| Crystal | Symmetry | Functional | Formation energy per atom [eV per atom] |
|---|---|---|---|
| Mn2AgGeTe4 | I-42m, No. 121 | r2SCAN+rVV10 | -0.25 |
| GaScSr2Se5 | Cmc21, No. 36 | r2SCAN+rVV10 | -1.83 |
| CeAl2Ge2 | P-3m1 | r²SCAN | -0.51 |
| Al8Mn4Tb | I4/mmm, No. 139 | r²SCAN | -0.37 |
| Bi3TlO4Br2 | Amm2, No. 38 | r²SCAN | -1.23 |
| Al2Au2Tb | P4/nmm, No. 129 | r²SCAN | -0.79 |
| CuLuSeS | P3m1, No. 156 | r²SCAN | -1.46 |
| VK4Br6 | R-3c, No. 167 | r2SCAN+U+rVV10 | -1.77 |
| C34H30N4O2 | P-1, No. 2 | r2SCAN+rVV10 | -0.07 |
| ZnY7 | P4/mmm, No. 123 | r²SCAN | -0.06 |
| Y6SbP2Te3 | C2/m, No. 12 | r2SCAN+rVV10 | -1.72 |
| Al8ScY3 | P3m1, No. 156 | r²SCAN | -0.55 |
| AuRhLa | Pmma, No. 51 | r²SCAN | -0.72 |
| BaGeSi | P213, No. 198 | r²SCAN | -0.50 |
| Co2Sc6As | Immm, No. 71 | r²SCAN | -0.42 |
| LaFe3Al9 | C2/m | r²SCAN | -0.32 |
| BAsO3 | P-1 | r2SCAN+rVV10 | -1.88 |
| Mg2Y3C | Cmmm, No. 65 | r²SCAN | -0.22 |
| Sn23Fe6 | Fm-3m, No. 225 | r²SCAN | 0.24 |
| La2CoInGa | P4/mmm | r²SCAN | -0.41 |
| Y3P2 | Pnma, No. 62 | r²SCAN | -1.43 |
| Pd2Si3 | P63/mmc, No. 194 | r²SCAN | -0.27 |
| C2H6ClN5O4 | P-1 | r2SCAN+rVV10 | -0.23 |
| Fe2Mn5 | C2/c, No. 15 | r²SCAN | 0.08 |